| crystal | space group | case | functional | plasma frequency ωp (r²SCAN, with any spin-orbit correction) [eV] |
|---|---|---|---|---|
| Re1 Tc1 Ti2 | Fm3̄m | - | the bands' velocities (r2SCAN, with PBEsol's spin-orbit correction) | 7.37 |
| C4 Mo1 Ta4 | I4/m | - | the bands' velocities (r2SCAN, with PBEsol's spin-orbit correction) | 3.80 |
| Hf3 N8 Sc5 | R3̄m | - | the bands' velocities (r2SCAN, with PBEsol's spin-orbit correction) | 6.04 |
| Ba2 Pt3 | P3̄m1 | spin-orbit: if heavy | the bands' velocities (r2SCAN, with PBEsol's spin-orbit correction) | 3.05 |
| N2 Sc3 Sn1 | P6₃/mmc | - | the bands' velocities (r2SCAN, with PBEsol's spin-orbit correction) | 3.63 |
| Ag4 Pt3 | R3̄m | spin-orbit: if heavy | the bands' velocities (r2SCAN, with PBEsol's spin-orbit correction) | 6.18 |
| Bi2 Sc5 Si2 | Cmce | - | the bands' velocities (r2SCAN, with PBEsol's spin-orbit correction) | 1.69 |
| Ge2 Hf1 | P6₂22 | - | the bands' velocities (r2SCAN, with PBEsol's spin-orbit correction) | 5.23 |
| N2 Sn1 Y3 | P6₃/mmc | - | the bands' velocities (r2SCAN, with PBEsol's spin-orbit correction) | 3.54 |
| PtCuGa4 | P4/mmm | - | the bands' velocities (r2SCAN, with PBEsol's spin-orbit correction) | 7.43 |
| Cu1 Sn6 Y2 | Cmmm | - | the bands' velocities (r2SCAN, with PBEsol's spin-orbit correction) | 4.23 |
| Os2 Ti3 Zn1 | P3̄m1 | spin-orbit: if heavy | the bands' velocities (r2SCAN, with PBEsol's spin-orbit correction) | 2.25 |
| S2 Sb1 Sc4 | C2/m | spin-orbit: if heavy | the bands' velocities (r2SCAN, with PBEsol's spin-orbit correction) | 2.42 |
| Al2 Ta1 | I4₁/amd | spin-orbit: if heavy | the bands' velocities (r2SCAN, with PBEsol's spin-orbit correction) | 2.78 |
| Hf2 N3 Y1 | P3̄m1 | - | the bands' velocities (r2SCAN, with PBEsol's spin-orbit correction) | 6.80 |
| C1 Pb1 Sc3 | Pm3̄m | - | the bands' velocities (r2SCAN, with PBEsol's spin-orbit correction) | 2.92 |
| Hf4 Hg1 Rh1 | P4/mmm | - | the bands' velocities (r2SCAN, with PBEsol's spin-orbit correction) | 3.70 |
| W2C | P-31m | - | the bands' velocities (r2SCAN, with PBEsol's spin-orbit correction) | 4.50 |
| Hf2 Zn1 | I4/mmm | - | the bands' velocities (r2SCAN, with PBEsol's spin-orbit correction) | 4.21 |
| Hf3 O1 | R3̄c | - | the bands' velocities (r2SCAN, with PBEsol's spin-orbit correction) | 2.06 |
| Hf1 Sb1 | P2₁3 | - | the bands' velocities (r2SCAN, with PBEsol's spin-orbit correction) | 3.92 |
| Cu1 Ir1 Sr2 | R3m | - | the bands' velocities (r2SCAN, with PBEsol's spin-orbit correction) | 2.16 |
| Re1 Ta2 | I4/mmm | - | the bands' velocities (r2SCAN, with PBEsol's spin-orbit correction) | 5.51 |
| As1 Pd1 Te1 | P2₁3 | - | the bands' velocities (r2SCAN, with PBEsol's spin-orbit correction) | 4.01 |